Simulation summary

When the step NH3* + Cl* → NH2* + HCl* on Ir(111) with a preadsorbed Cl coverage of 7.8 nm⁻² (A = 1.03 nm²) is calculated with optB88-vdW//rev-vdW-DF2 (remark: the same calculation in rev-vdW-DF2 missed its lab check on clean surfaces' barriers; the layer rearranges into a higher form than its reference, and a lower one may exist; the barrier may be too high, as the path starts above the reactants' lowest state; the search may have missed a lower arrangement of the layer), the activation energy E_a (reference: reactants adsorbed separately) is 1.76 eV and the reverse activation energy relative to the separately adsorbed products is 0.29 eV.
We ran r2SCAN+rVV10//rev-vdW-DF2 on the elementary step RhCl(PF3)2* + B* → Rh(PF3)2* + BCl* on Rh(100) (remark: the same calculation in rev-vdW-DF2 missed its lab check; a bond is so stretched that an adsorbate may be little more than its pieces; the barrier may be far too high, as the path may not begin at the reactant's lowest pose) and found that its activation energy E_a (reference: reactants adsorbed separately) is 1.17 eV.
When the elementary step Mo(CH2CHCHCH2)3* + O* → Mo(CH2CHCHCH2)2(CH2CHCCH2)* + OH* on Mo(110) is calculated with r2SCAN+rVV10//rev-vdW-DF2 (remark: the same calculation in rev-vdW-DF2 missed its lab check; the barrier may be far too high, as the path may not begin at the reactant's lowest pose), the activation energy E_a (reference: reactants adsorbed separately) is 2.49 eV.